Computed values

formula & space group & method & result \\
\hline
chalcopyrite CdGeP2 & I-42d & r²SCAN+D4 & total magnetic moment per atom 0.0 μB per atom \\
hexagonal rubidium rhenium gold arsenide (Rb3Re3AuAs3) & P6_3/m & r²SCAN+rVV10 & ρ_calc 7.30 g/cm3; energy above the convex hull of competing phases 145 meV per atom; cohesion energy 4.19 eV atom⁻¹; density of states at the Fermi energy 0.32 per eV per atom \\
MgMn2 & P63/mmc & r2SCAN & atomic volume 17 Å³/atom \\
trigonal barium chromium rhenium oxide (BaCrReO6) & P312 & r²SCAN+U & atomic volume 15 Å³/atom \\
monoclinic potassium thorium fluoride (KThF4) & Pm & r2SCAN & computed band gap 0.5 eV \\
CoO(OH)·H2O & P1 & r²SCAN+rVV10 & total magnetic moment per atom 0.0 μB per atom \\
tetragonal lanthanum cobalt aluminum oxide (La2CoAl2O7) & P-42_1m & r²SCAN+U & E_f -3.2 eV atom⁻¹ \\
monoclinic Sr(OH)Cl·2H2O & Cm & r²SCAN+rVV10 & atomic volume 13 Å³/atom \\
BaSe11O23 & Pc & r²SCAN+rVV10 & E_f -0.9 eV atom⁻¹ \\
hexagonal intermetallic Sr3La2Sn3 & P6_3/mcm & r2SCAN & atomic volume 37 Å³/atom \\
tetragonal rubidium nickel palladium fluoride (Rb5Ni2Pd3F15) & P4/mmm & r²SCAN+U & E_f -2.3 eV atom⁻¹ \\
Sc6FeSb2 & P-62m & r2SCAN & ρ_calc 4.73 g/cm3; cohesion energy 4.38 eV atom⁻¹; density of states at the Fermi energy 0.651 per eV per atom \\